Calculated properties

CSi in P3m1 | HSE06 | computed lowest direct band-gap energy E_dir 3.925 eV [measured: CSi (3C, F-43m): smallest direct gap 6.0 eV (298 K)]